1. CaF2-type platinum dialuminide: SOGGA electronic DOS in a window of about ±0.4 eV centered on the Fermi energy 0.390 states/eV per atom
2. Sr₅Pd₂Ag (Fmmm, No. 69), neutral Sr vacancy (3-fold site), 32-atom cell: r²SCAN+SOC electronic DOS in a window of about ±0.4 eV centered on the Fermi energy 0.590 states/eV per atom
3. La3RuTe2 (I4/mmm), K substituting for La (6-fold site), 1 in 15: PBEsol electronic DOS in a window of about ±0.4 eV centered on the Fermi energy 0.494 states/eV per atom
4. W₃Mo₈ (C2/m, No. 12): PBEsol electronic DOS in a window of about ±0.4 eV centered on the Fermi energy 0.600 states/eV per atom
5. MoSi2-type Ti₂Pd (I4/mmm, No. 139), Mo dopant on a Ti site, 1 in 18: r²SCAN+SOC electronic DOS in a window of about ±0.4 eV centered on the Fermi energy 0.768 states/eV per atom
6. MgCoPd₆ (P4/mmm, No. 123): BEEF-vdW electronic DOS in a window of about ±0.4 eV centered on the Fermi energy 1.059 states/eV per atom, spin polarisation in the vicinity of the Fermi level -35.23 %, largest single-site spin moment (m_max) 2.008 μ_B
7. HfNiCuIn (P-3m1, No. 164), Sc dopant on a Hf site, 1 in 8: HSE06 electronic DOS in a window of about ±0.4 eV centered on the Fermi energy 0.398 states/eV per atom
8. ScPtPdIn (F-43m), Tl substituting for In, 1 in 8: optB88-vdW electronic DOS in a window of about ±0.4 eV centered on the Fermi energy 0.503 states/eV per atom
9. NiAs-type TiSe (P63/mmc), Ru substituting for Ti, 1 in 18: HSE06 electronic DOS in a window of about ±0.4 eV centered on the Fermi energy 0.483 states/eV per atom
10. La₂Pd₃AuSb₄ (P-4m2, No. 115), neutral Sb vacancy (site 2 of 3), 30-atom cell: HSE12s electronic DOS in a window of about ±0.4 eV centered on the Fermi energy 0.312 states/eV per atom
11. Hf₂Ta₂Se₇Te (Pm, No. 6): HISS electronic DOS in a window of about ±0.4 eV centered on the Fermi energy 0.281 states/eV per atom
12. Sr2Rh2GeSi (P4mm): PBEsol+U electronic DOS in a window of about ±0.4 eV centered on the Fermi energy 0.522 states/eV per atom